the reaction MoOBr* → MoBr* + O* on Mo(110) by rev-vdW-DF2 (remark: further bonds break past the saddle) → molybdenum-oxygen distance in the activated complex (bond being broken) 2.90 Å, magnitude of the TS imaginary frequency with the slab atoms held fixed 29 cm-1, net Bader charge of the adsorbate at the transition state -1.42 e, ZPE difference between transition state and initial state -0.01 eV